- LuCrCoSi2(104) surface [#129]: r²SCAN surface energy 2.0 J/m²
- CuRuO4 [#65]: r2SCAN+U volume 10 Å³ per atom
- Hf(CO3)2 [#205]: r²SCAN density 4.05 g/cm³, energy above competing phases 5 meV/atom, cohesive energy 6.47 eV/atom
- Al2O3 [#60]: the RPA on formation and cohesion (on r2SCAN's orbitals) cohesive energy by the RPA 6.08 eV per atom, formation energy by the RPA -3.31 eV per atom [expt.: Al2O3 (corundum, R-3c): cohesive energy 731 kcal/mol, or 6.34 eV per atom; Al2O3 (phase not stated): formation enthalpy -1676 kJ/mol (298.15 K)]
- AgInCr4S8 [#216]: HSE06 fit to orders, Monte Carlo Curie temperature by the fit to orders in HSE06 104 K
- Ba2HF3(221) surface [#224]: r²SCAN surface energy 0.4 J/m²
- Co2NiPt [#40]: r²SCAN density 12.88 g/cm³, energy above competing phases 17 meV/atom, cohesive energy 5.05 eV/atom, states at Fermi level 0.74 per eV per atom
- Sc3O4 [#164]: r²SCAN volume 13 Å³ per atom
- YMg3AsP2 [P21/m]: r2SCAN+rVV10 formation energy -1.1 eV per atom
- ZrMoO4 [#113]: r²SCAN volume 12 Å³ per atom
- Mg2Ni6Ga5 [#200]: r²SCAN net magnetic moment 0.0 μB per atom
- InWN3 [#12]: r²SCAN net magnetic moment 0.0 μB per atom
- NbCuSiSb [#1]: r2SCAN+rVV10 net magnetic moment 0.0 μB per atom
- MnO2 [#87], element: Mn: PBEsol+U+V (U and V by linear response) largest moment of an atom by PBEsol+U+V 2.78 μB
- Sn3Si3Bi [#164]: r²SCAN volume 28 Å³ per atom
- Ca4SnO5 [#12]: r²SCAN formation energy -2.8 eV per atom
- Cu2Ni2O5 [P2/m]: r2SCAN+U formation energy -0.9 eV per atom
- MoAuAsS [#156]: r2SCAN+rVV10 net magnetic moment 0.0 μB per atom
- In5Ge3 [P-1]: r²SCAN formation energy 0.0 eV per atom
- Ti3PtP2 [#62]: r2SCAN+rVV10 density 7.32 g/cm³, energy above competing phases 206 meV/atom, cohesive energy 5.69 eV/atom, states at Fermi level 0.59 per eV per atom
- Be3WN4 [#31]: r²SCAN net magnetic moment 0.0 μB per atom
- Fe2Pd3CuAl6 [#123]: r²SCAN shear modulus 83 GPa, Young's modulus 209 GPa
- ScPd2Ga(331) surface [#225]: r²SCAN work function 4.2 eV
- LiCoBr2F [#38]: r2SCAN+U net magnetic moment 0.0 μB per atom